DFT results

Task: estimate the PBEsol result for Ag2Se (P212121) (+1.5% biaxial strain in the (001) plane, other dimensions held).
Answer: energy relative to the unstrained cell 4.491 meV/atom and mean in-plane stress, positive in tension 2.457 GPa

Q: What does PBE give for t-ZrO2 (-4.5% biaxial strain in the (100) plane)?
A: The energy relative to the unstrained cell is 44.27 meV/atom and the mean in-plane stress, positive in tension is -14.54 GPa.

Q: What does PBEsol give for Pb2Ti4O9F2 (C2/m) (+3.38% shear strain between [010] and [100])?
A: The energy relative to the unstrained cell is 2.553 meV/atom and the shear stress is 1.958 GPa.

Task: estimate the PET-MAD-S 1.6 (machine-learned potential) result for GeSi5C5Sn (Pm) (-1% biaxial strain in the (001) plane).
Answer: energy relative to the unstrained cell 3.008 meV/atom and mean in-plane stress, positive in tension -3.840 GPa

Task: estimate the PET-MAD-S 1.6 (machine-learned potential) result for GaAl5P6 (Cm) (+3% biaxial strain in the (100) plane, other dimensions held).
Answer: energy relative to the unstrained cell 19.79 meV/atom and mean in-plane stress, positive in tension 4.831 GPa

Task: estimate the PBEsol result for LaYAl2O6 (I-42m) (+1.6% uniaxial strain along [100]).
Answer: energy relative to the unstrained cell 2.390 meV/atom and uniaxial stress, positive in tension 4.604 GPa

Q: What does PET-MAD-S 1.6 (machine-learned potential) give for LuScTa2O8 (Cm) (-3% uniaxial strain along [100], other dimensions held)?
A: The energy relative to the unstrained cell is 10.54 meV/atom and the uniaxial stress, positive in tension is -8.102 GPa.

Q: What does PET-OMat-S (machine-learned potential) give for ordered Cd0.5Zn0.5Te (R3m) (-2.4% biaxial strain in the (0001) plane)?
A: The energy relative to the unstrained cell is 9.240 meV/atom and the mean in-plane stress, positive in tension is -1.923 GPa.

Q: What does LDA give for AuCuSn2 (P-3m1) (+1.5% uniaxial strain along [0001]) (remark: doubtful)?
A: The energy relative to the unstrained cell is 1.929 meV/atom.

Task: estimate the PBE+D3(BJ) result for AlCu2InO4 (P-3m1) (-0.8% biaxial strain in the (0001) plane).
Answer: energy relative to the unstrained cell 1.073 meV/atom and mean in-plane stress, positive in tension -1.798 GPa

Task: estimate the r²SCAN result for NaSrIn3P4 (P-43m) (+3% biaxial strain in the (001) plane).
Answer: energy relative to the unstrained cell 10.66 meV/atom and mean in-plane stress, positive in tension 2.022 GPa

Task: estimate the MACE-MPA-0 (machine-learned potential) result for Mg2ZnHgSTe3 (Pmm2) (+1% biaxial strain in the (001) plane).
Answer: energy relative to the unstrained cell 0.795 meV/atom and mean in-plane stress, positive in tension 0.405 GPa

Q: What does PBE+D4 give for CdZnSSe (P3m1) (+2.4% biaxial strain in the (0001) plane)?
A: The energy relative to the unstrained cell is 8.587 meV/atom and the mean in-plane stress, positive in tension is 2.349 GPa.

Task: estimate the Buckingham (force field) result for rutile TiO2 (P42/mnm) (+2% uniaxial strain along [100], other dimensions held).
Answer: energy relative to the unstrained cell 3.956 meV/atom and uniaxial stress, positive in tension 6.172 GPa

Task: estimate the MACE-MPA-0 (machine-learned potential) result for ZrPtSi (Pnma) (-1.5% biaxial strain in the (001) plane).
Answer: energy relative to the unstrained cell 8.082 meV/atom and mean in-plane stress, positive in tension -5.344 GPa

Task: estimate the CHGNet 0.3.0 (machine-learned potential) result for MnZnTe2 (R-3m) (+0.8% uniaxial strain along [0001]).
Answer: energy relative to the unstrained cell 0.129 meV/atom and uniaxial stress, positive in tension 0.220 GPa